Computed values

[DFT-PBEsol] Co₂PtNiAl₄ (space group P4/mmm): density of states within about 0.2 eV of the Fermi energy = 0.435 states/eV per atom, shear modulus (VRH average) = 88.68 GPa, Young's modulus E in the Hill approximation = 230.4 GPa, elastic modulus C11 = 305.3 GPa, elastic modulus C12 = 110.2 GPa, elastic modulus C13 = 165.3 GPa
[DFT-PBEsol] Li₃Al₂GaO₆ (space group C2/m), (010) face, 8.5 Å thick: ionisation energy = 6.07 eV